DFT results

Heusler CeAu2In
functional: DFT-r2SCAN
optical reflectivity R at 450 nm: 40 %
optical reflectivity R at 550 nm: 56 %
optical reflectivity R at 633 nm: 62 %
optical reflectivity R at 650 nm: 65 %

HfAuZn2 (F-43m, No. 216)
functional: DFT-r2SCAN
optical reflectivity R at 450 nm: 42 %
optical reflectivity R at 550 nm: 47 %
optical reflectivity R at 633 nm: 56 %
optical reflectivity R at 650 nm: 58 %

ScGa5 (Cmmm, No. 65)
functional: DFT-r2SCAN
optical reflectivity R at 450 nm: 75 %
optical reflectivity R at 550 nm: 76 %
optical reflectivity R at 633 nm: 77 %
optical reflectivity R at 650 nm: 76 %

La2Y2Si2O (I4/mmm, No. 139)
functional: DFT-r2SCAN
optical reflectivity R at 450 nm: 40 %
optical reflectivity R at 550 nm: 41 %
optical reflectivity R at 633 nm: 45 %
optical reflectivity R at 650 nm: 45 %

Ti3MnIr2 (P4/mmm, No. 123)
functional: DFT-r2SCAN
optical reflectivity R at 450 nm: 55 %
optical reflectivity R at 550 nm: 57 %
optical reflectivity R at 633 nm: 57 %
optical reflectivity R at 650 nm: 57 %

Sr5AgAu2 (I4/mcm, No. 140)
functional: DFT-r2SCAN
optical reflectivity R at 450 nm: 69 %
optical reflectivity R at 550 nm: 73 %
optical reflectivity R at 633 nm: 70 %
optical reflectivity R at 650 nm: 71 %

Y3MoB7 (Cmcm, No. 63)
functional: DFT-r2SCAN
optical reflectivity R at 450 nm: 40 %
optical reflectivity R at 550 nm: 43 %
optical reflectivity R at 633 nm: 42 %
optical reflectivity R at 650 nm: 41 %

Ba2MgPd4Ge3 (P-4m2, No. 115)
functional: DFT-r2SCAN
optical reflectivity R at 450 nm: 36 %
optical reflectivity R at 550 nm: 54 %
optical reflectivity R at 633 nm: 58 %
optical reflectivity R at 650 nm: 59 %

AgIn2Ga (Amm2, No. 38)
functional: DFT-r2SCAN
optical reflectivity R at 450 nm: 80 %
optical reflectivity R at 550 nm: 81 %
optical reflectivity R at 633 nm: 82 %
optical reflectivity R at 650 nm: 83 %

CaMgPt2Ge2 (P-3m1, No. 164)
functional: DFT-r2SCAN
optical reflectivity R at 450 nm: 36 %
optical reflectivity R at 550 nm: 58 %
optical reflectivity R at 633 nm: 65 %
optical reflectivity R at 650 nm: 64 %

LaPt4Ge12 (Im-3)
functional: DFT-r2SCAN
optical reflectivity R at 450 nm: 53 %
optical reflectivity R at 550 nm: 48 %
optical reflectivity R at 633 nm: 45 %
optical reflectivity R at 650 nm: 44 %

NiCu3 (P2/m, No. 10)
functional: DFT-r2SCAN
optical reflectivity R at 450 nm: 60 %
optical reflectivity R at 550 nm: 66 %
optical reflectivity R at 633 nm: 68 %
optical reflectivity R at 650 nm: 68 %